optB88-vdW//rev-vdW-DF2 run on the reaction SiH2OC(CH3)(CHC(CH3)(O))* → SiHOC(CH3)(CHC(CH3)(O))* + H* on Mo(111) (remark: not checked against measurements) finished: reaction energy for separately adsorbed reactants and products = -0.22 eV
transition-state theory on r2SCAN+rVV10 run on clean C54-TiSi2(001), reaction [C4H7O]* + Ru(tmm)(CO)3 → [C4H7O]Ru(tmm)(CO)2* + CO (Ru(tmm)(CO)3 = tricarbonyl(trimethylenemethane)ruthenium) at a full inhibitor layer of butanal (bound by butanal → C4H7O* + H*; 3.8 per nm²), A = 1.57 nm², P = 10 Pa (remark: not checked against measurements; from a constrained structure, not a true saddle; the constraint may raise the top; the slab has a lower form; with estimated vibrations) finished: log10 of net reaction events per site per second at 150 °C, disregarding competing reactions = -23.5, log10 of net reaction events per site per second at 250 °C, disregarding competing reactions = -19.4, log10 of net reaction events per site per second at 350 °C, disregarding competing reactions = -16.6
r2SCAN-D4//ωB97X-D3(BJ) run on gaseous SiF2(OSiH3), name: difluoro(siloxo)silicon (remark: not checked against measurements) finished: vertical ionization energy = 9.59 eV, adiabatic ionization energy (AIE) = 8.03 eV, vertical first electron affinity = 1.18 eV, adiabatic electron affinity (AEA) = 2.04 eV, anion vertical detachment energy = 3.01 eV
ωB97M-V//ωB97X-D3(BJ) run on the gas-phase dissociative ionization e⁻ + GaMe(vinyl) → Ga(vinyl) + CH3⁺ + 2 e⁻ (remark: not checked against measurements) finished: thermochemical threshold at 0 K = 11.09 eV
r2SCAN+rVV10 run on a-Si4O5N2, one Cl2 molecule, transition state at the bottleneck of one cell, in a ring of 8 Si, 2 N and 6 O atoms, centered 1.82 Å from the nearest atom of the unperturbed glass, shortest contact Cl–O 2.64 Å (remark: a learned potential made the glass; for the intact gas, which may also react with the glass) finished: Bader charge q_mol of the molecule = -0.01 e, molecular bond distance d_mol = 1.966 Å, Δr_max of the host atoms = 0.76 Å, strain energy stored in the glass = 1.21 eV
r2SCAN run on wurtzite AlN with Mg on 12.5% of the cation sites and W on 4.17% of the cation sites, stress-free, one quasi-random Al40Mg6W2N48 cell, single domain (remark: not checked against measurements) finished: elastic constant C11 = 354 GPa, elastic constant C12 = 131 GPa, elastic constant C13 = 107 GPa, elastic constant C33 = 294 GPa, elastic constant C44 = 109 GPa
rev-vdW-DF2 run on Ni(dmap) adsorbed on Ni/Si-terminated NiSi(010) (axes b < a < c), dmap: 1-dimethylamino-2-propoxide finished: d(Ni_ads–Si_surf), shortest = 2.19 Å, nearest-neighbor distance from adsorbate Ni to surface Ni = 2.45 Å, d(O_ads–Si_surf), shortest = 1.68 Å, longest carbon-carbon bond length in the adsorbate = 1.53 Å, adsorbate C–O bond length = 1.44 Å, adsorbate Ni–N bond length = 2.06 Å
transition-state theory on r2SCAN+rVV10 run on non-crystalline SiO2 with 4.1 surface OH groups per square nanometer, MoO2Cl2 adsorbed on a full inhibitor layer of butylphosphonic acid (bound by BuPO3H2 + OH* → PC4H10O3* + H2O; 3.4 per nm²), A = 1.45 nm², P = 10 Pa (remark: not checked against measurements; one patch of a glass that a learned potential made; the slab has a lower form; with estimated vibrations) finished: log10(θ) at adsorption-desorption equilibrium for the intact molecule, 400 °C, reactions ignored = -7.2
r2SCAN + T-matrix and Boltzmann transport run on GaN (gallium(III) nitride), P(Ga) defect, +2 charge state, 1 × 10²⁰ defects per cm³, excluding phonon scattering by free carriers (remark: this method missed its lab check on dopants that give free carriers; the defect's scattering is probably a little low) finished: average inverse phonon lifetime due to defects at 1 THz = 0.024 ns⁻¹, average inverse phonon lifetime due to defects at 1.5 THz = 0.13 ns⁻¹, average inverse phonon lifetime due to defects at 2 THz = 0.45 ns⁻¹, average inverse phonon lifetime due to defects at 3 THz = 2.9 ns⁻¹, average inverse phonon lifetime due to defects at 4 THz = 15 ns⁻¹, average inverse phonon lifetime due to defects at 6 THz = 76 ns⁻¹
HSE06 run on InGaZnO4 (P2/m), Li on Zn's site next to N on O's site, Ga and Zn ordered in rows, charge +3, spin 1/2, on the O site with 2 Ga and 2 Zn at a mean 1.99 Å, about C1 symmetry, nucleus: Ga with 5 O at 1.84 to 2.11 Å, 2.67 Å from the atom with the most spin (remark: the isotropic part lacks core polarization) finished: A_iso(⁶⁹Ga) = 54.1 MHz, b(⁶⁹Ga) (axial hf term, A∥ = a + 2b) = 3.59 MHz
ωB97X-D3(BJ) run on gaseous Ru(dmpd)2⁺, doublet, cation of: bis(2,4-dimethylpentadienyl)ruthenium finished: net atomic charge of ruthenium in the Hirshfeld scheme = 0.48 e, Hirshfeld charge on each 2,4-dimethylpentadienyl ligand = 0.26 e, Ru Hirshfeld spin population = 0.77, Hirshfeld spin population on each 2,4-dimethylpentadienyl ligand = 0.11
transition-state theory on CCSD(T)//PBE0-D3(BJ) run on gas-phase reaction Ir(iPr-amd)(CO)2 + H2 → IrH(CO)2 + HiPr-amd, iPr-amd: N,N'-diisopropylacetamidinato (remark: not checked against measurements; the saddle lies below the separated products; oxidative addition wasn't searched) finished: log10 of the pseudo-first-order rate coefficient (s⁻¹) at 200 °C under 100 Pa of the co-reactant = -10.5, log10 of the pseudo-first-order rate coefficient (s⁻¹) at 300 °C under 100 Pa of the co-reactant = -6.8, log10 of the pseudo-first-order rate coefficient (s⁻¹) at 400 °C under 100 Pa of the co-reactant = -4.8